PBEsol+D3 gives Na3Cu3P2Se2S6 (space group P1) (remark: doubtful: it includes the strain energy of another functional's geometry) a mixing energy relative to Na3Cu3P2S8 and Na3Cu3P2Se8 in the P1 structure of -1.868 meV/atom.